Computed values

compound; space group; theory; volume [Å³ per atom]
C13H9Cl2N5; P-1; r2SCAN+rVV10; 10.7